First-principles data

Formula, Space group, Functional, Remark, Formation enthalpy [eV/atom]
Cu2SbI, "P3m1, no. 156", PBE+D3(BJ), -, 0.04
KTiO3, "P4mm, no. 99", PW91, -, -2.33
SiPb, "Pm-3m, no. 221", PBEsol, -, 0.52
CoSBr, "Pmmn, no. 59", PBEsol, doubtful: it includes the strain energy of another functional's geometry, -0.56
In2B4NSb5, "P3m1, no. 156", LDA, -, 0.49
WRuO4, "Pmmm, no. 47", PBEsol, doubtful: it includes the strain energy of another functional's geometry, -1.54
Sn2Pb3Si3, Cm, PBEsol, -, 0.33
InScN2, "C2/m, no. 12", PET-OMat-S (machine-learned potential), -, -0.81
BaMnPd2, P4/mmm, PBE, doubtful: it includes the strain energy of another functional's geometry, -0.11
PtRu3Ge2Si2, "Amm2, no. 38", PBE, -, -0.29
BaAl2ZrO6, "P4/mmm, no. 123", PBEsol, -, -3.02
BaSnO3, Imma, vdW-DF2, -, -2.46